Simulation summary

- bare Co(0001), surface Co atom (bonded to 9 Co, and to Cl of the adsorbate; level with the adsorbate-free surface's top heavy atom; one of 6 alike) beside reacted GaCl3 (split into ClGa (on Co) and 2 × Cl (on Co)), coverage 1.19 per nm²: PBEsol ΔSCF on r2SCAN+rVV10 geometries (remark: its lab check passed, but had no case like this; its calibration, in a metal, may not carry over; other products may be lower; about the mean of a spin-split line) Co 2p3/2 BE (vs. EF, one-point calibration to experiment) 778.10 eV
- Ru(0001)-p(2×2)-O (θ = 1/4, hcp sites), Co atom (in C12H9Co2O6; bonded to 5 C) of reacted dicobalt hexacarbonyl tert-butylacetylene (split into C12H9Co2O6 (on O and Ru) and H (on Ru)), coverage 0.57 per nm²: r2SCAN ΔSCF on r2SCAN+rVV10 geometries (remark: its lab check passed, but had no case like this; its calibration, in a metal, may not carry over; other products may be lower; less sure for a transition metal in a compound) Co 2p3/2 BE (vs. EF, one-point calibration to experiment) 779.17 eV